Computed values

r²SCAN-D4//ωB97X-D3(BJ) predicts that gaseous Mo(OAc)3⁺ (triplet, cation of: tris(acetato)molybdenum) (remark: the singlet is spin-contaminated, so the true gap is probably about twice this) has an electronic energy of the singlet relative to the triplet of 0.41 eV. B2GP-PLYP-D3(BJ)//ωB97X-D3(BJ) predicts that gaseous Si(OMe)⁻ (triplet, anion of: methoxosilicon) (remark: the singlet is spin-contaminated, so the true gap is probably about twice this) has an electronic energy of the singlet relative to the triplet of 0.18 eV. r²SCAN-D4//ωB97X-D3(BJ) gives gaseous MoOF3⁻ (triplet, anion of: trifluorooxomolybdenum) (remark: the singlet is spin-contaminated, so the true gap is probably about twice this) an electronic energy of the singlet relative to the triplet of 0.25 eV. B2GP-PLYP-D3(BJ)//ωB97X-D3(BJ) gives gaseous C2H⁺ (triplet, cation of: ethynyl radical) (remark: the singlet is spin-contaminated, so the true gap is probably about twice this) an electronic energy of the singlet relative to the triplet of 0.51 eV. PBE0-D3(BJ)//ωB97X-D3(BJ) predicts that gaseous RhI (name: rhodium monoiodide) (remark: the singlet is spin-contaminated, so the true gap is probably about twice this) has an electronic energy of the singlet relative to the triplet of 0.34 eV. PBE0-D3(BJ)//ωB97X-D3(BJ) gives gaseous WCp2H⁺ (triplet, cation of: bis(cyclopentadienyl)hydridotungsten) (remark: the singlet is spin-contaminated, so the true gap is probably about twice this) an electronic energy of the singlet relative to the triplet of 0.29 eV. r²SCAN-D4//ωB97X-D3(BJ) predicts that gaseous IrBr (name: iridium monobromide) (remark: the singlet is spin-contaminated, so the true gap is probably about twice this) has an electronic energy of the singlet relative to the triplet of 0.36 eV. B2GP-PLYP-D3(BJ)//ωB97X-D3(BJ) predicts that gaseous Rh(O)H (name: hydridooxorhodium) (remark: the singlet is spin-contaminated, so the true gap is probably about twice this) has an electronic energy of the singlet relative to the triplet of 0.22 eV. r²SCAN-D4//ωB97X-D3(BJ) predicts that gaseous IrOF2⁻ (triplet, anion of: difluorooxoiridium) (remark: the singlet is spin-contaminated, so the true gap may differ much) has an electronic energy of the singlet relative to the triplet of 0.18 eV. B2GP-PLYP-D3(BJ)//ωB97X-D3(BJ) predicts that gaseous Mo(iPrCp)H (name: hydrido(isopropylcyclopentadienyl)molybdenum) (remark: the singlet is spin-contaminated, so the true gap is probably about twice this; a ground state's spin is unsure) has an electronic energy of the singlet relative to the triplet of 0.22 eV. B2GP-PLYP-D3(BJ)//ωB97X-D3(BJ) gives gaseous TaMe4⁻ (triplet, anion of: tetramethyltantalum) (remark: the singlet is spin-contaminated, so the true gap is probably about twice this) an electronic energy of the singlet relative to the triplet of 0.21 eV. r²SCAN-D4//ωB97X-D3(BJ) gives gaseous MoBr(CO)3⁺ (triplet, cation of: bromotricarbonylmolybdenum) (remark: the singlet is spin-contaminated, so the true gap is probably about twice this) an electronic energy of the singlet relative to the triplet of 0.20 eV. r²SCAN-D4//ωB97X-D3(BJ) predicts that gaseous ZrCpMe (name: (cyclopentadienyl)(methyl)zirconium) (remark: the singlet is spin-contaminated, so the true gap is probably about twice this) has an electronic energy of the singlet relative to the triplet of 0.15 eV. ωB97M-V//ωB97X-D3(BJ) gives gaseous Si(OH)⁻ (triplet, anion of: hydroxosilicon) (remark: the singlet is spin-contaminated, so the true gap is probably about twice this) an electronic energy of the singlet relative to the triplet of 0.20 eV. PBE0-D3(BJ)//ωB97X-D3(BJ) predicts that gaseous OsF6 (name: osmium hexafluoride) (remark: the singlet is spin-contaminated, so the true gap is probably about twice this) has an electronic energy of the singlet relative to the triplet of 0.32 eV. r²SCAN-D4//ωB97X-D3(BJ) gives gaseous TaCl3I⁻ (triplet, anion of: trichloroiodotantalum) (remark: the singlet is spin-contaminated, so the true gap is probably about twice this) an electronic energy of the singlet relative to the triplet of 0.31 eV.